First-principles data

At the r2SCAN+rVV10 level, C₇H₉N₂O₄P [#2] shows a calculated least direct gap of 3.83 eV.